Calculated properties

With r²SCAN, we obtain for Rh interstitial in a-ZrSiO<sub>4</sub> (charge state q = +1, lowest-energy site per supercell, averaged over supercells) (remark: a learned potential made the glass) a Rh Bader charge of 0.53 e and a total spin moment M<sub>tot</sub> of 0.0 Bohr magnetons. Calculations on Rh on Ga's site in wurtzite GaN (space group P63mc) (charge +2, atom: Rh with 4 N at 1.92 to 1.95 Å, part of the defect) with r²SCAN yield a net Bader charge on Rh in the ground state of 1.15 e. With r²SCAN, we obtain for Rh interstitial in a-Si<sub>4</sub>O<sub>5</sub>N<sub>2</sub> (charge state q = +2, lowest-energy site per supercell, averaged over supercells) (remark: a learned potential made the glass) a Rh Bader charge of 0.68 e and a total spin moment M<sub>tot</sub> of 1 Bohr magnetons. Calculations on Rh interstitial in a-Zr<sub>2</sub>Al<sub>2</sub>O<sub>7</sub> (charge state q = -1, lowest-energy site per supercell, averaged over supercells) with r²SCAN (remark: a learned potential made the glass) yield a Rh Bader charge of -0.41 e and a total spin moment M<sub>tot</sub> of 0.0 Bohr magnetons. With r²SCAN, we obtain for Rh diffusion via vacancies in TiSi<sub>2</sub> (space group Fddd, #70) (starting from Rh_Si + V_Si, lowest-energy pair with Rh moved to the Ti site, axes a < b < c) a Q<sub>Bader</sub>(Rh), lowest-energy state of -1.07 e, a Rh magnetic moment in the lowest-energy configuration of 0 Bohr magnetons, a relaxation volume Ω<sub>rel</sub> of the lowest-energy state of -2.0 Å3, a shortest Rh-Si distance in the lowest-energy state of 2.42 Å and a shortest Rh-Ti distance in the lowest-energy state of 2.64 Å. Calculations on Rh diffusion via vacancies in HfC (space group Fm-3m, #225) (replacing hafnium, with a hafnium-site vacancy as its partner) with r²SCAN yield a Bader charge on Rh at the saddle point of 0.18 e, a magnetic moment of Rh at the transition state of 0 Bohr magnetons, a saddle-point relaxation volume of -1.1 Å3 and a closest Rh-C contact in the saddle-point configuration of 2.21 Å. With r²SCAN, we obtain for Rh at the Ta position in TaTiN<sub>2</sub> (space group I4<sub>1</sub>/amd, #141) (ordered alloy) a net Bader charge of rhodium of 0.07 e, a magnetic moment on the Rh atom of 0 Bohr magnetons, an Ω<sub>rel</sub> of 4.8 Å3 and a shortest Rh-N interatomic distance of 1.93 Å. Calculations on Rh diffusion via vacancies in VN (space group P-6m2, #187) (occupying the V lattice site, associated with a missing V atom) with r²SCAN yield a Q<sub>Bader</sub>(Rh), lowest-energy state of 0.56 e, a Rh magnetic moment in the lowest-energy configuration of 0 Bohr magnetons, a relaxation volume Ω<sub>rel</sub> of the lowest-energy state of 1.4 Å3 and a shortest Rh-N distance in the lowest-energy state of 2.02 Å. With r²SCAN, we obtain for the Rh interstitial in WC (space group P-6m2, #187) a net Bader charge of rhodium of -0.59 e, a magnetic moment on the Rh atom of 0 Bohr magnetons, an Ω<sub>rel</sub> of 21.7 Å3, a shortest Rh-C interatomic distance of 1.90 Å and a shortest Rh-W interatomic distance of 2.33 Å.